First-principles data

Compound & Space group & System & Theory & Remark & Result \\
\hline
ZrW$_{2}$AlC$_{2}$ & P6$_{3}$/mmc, No. 194 & on the lattice of TiW2AlC2 & r2SCAN & - & density of states within about 0.4 eV of the Fermi energy 0.391 states/eV per atom \\
AgLi2IrH6 & P-3m1 & - & SG4 & - & lowest Γ-point phonon frequency excluding acoustic modes (imaginary reported as negative) -192.9 cm-1; mean clamped-ion dielectric constant 4.205; long-wavelength index of refraction (isotropic average) 2.051; optical birefringence (extraordinary minus ordinary) 0.230 \\
Al6AsS4 & Cmcm & - & PBEsol & - & volume per atom 18.7 Å^3/atom \\
orthorhombic AgCNS & Pnnm, No. 58 & - & PBEsol+D3 & - & calculated minimum direct band gap 2.514 eV \\
LuAlC & Cmcm, No. 63 & - & HISS & - & calculated energy band gap 0.00 eV \\
RuCo$_{2}$NiAl$_{4}$ & P4/mmm, No. 123 & - & PBEsol & - & lattice parameter along the a axis 5.729 Å; unit cell dimension c 2.908 Å; mass density 6.706 g cm⁻³; nearest-neighbor distance averaged over all atoms 2.490 Å; shortest Al nearest-neighbour distance 2.486 Å; longest Al–X distance (X = first-shell neighbor) 2.501 Å \\
TiNi7 & P-6m2 & - & PET-OMat-S (machine-learned potential) & - & shear modulus (VRH average) 73.85 GPa; VRH Young's modulus 196.6 GPa; elastic constant C$_{11}$ 302.8 GPa; elastic constant C$_{12}$ 155.6 GPa; elastic constant C$_{13}$ 119.5 GPa; elastic constant C$_{33}$ 346.3 GPa \\
SrO$_{2}$ & Pnma, No. 62 & +0.8% biaxial strain in the (001) plane & r2SCAN & - & optical transition energy (median) 10.12 eV; average in-plane stress (σ$_{xx}$ + σ$_{yy}$)/2 (tensile > 0) 0.717 GPa \\
Sr$_{2}$SeI$_{2}$ & R$\bar{3}$m, No. 166 & - & BEEF-vdW & - & volume per atom 42.0 Å^3/atom \\
CoAgRu$_{6}$ & P2/m, No. 10 & - & WC & doubtful: it includes the strain energy of another functional's geometry & ΔE$_{f}$ 0.28 eV/atom \\
InBiS$_{2}$ & C2/m, No. 12 & - & optB88-vdW & doubtful: it includes the strain energy of another functional's geometry & ΔE$_{f}$ -0.53 eV/atom \\
Cd2LaNi & Cmcm & - & r2SCAN & - & density of states within about 0.2 eV of the Fermi energy 0.458 states/eV per atom \\